{"compound": "HfZrCrMo3", "space_group": "R3m", "method": "MS-PBEl", "V/N [Å³/atom]": 17.2}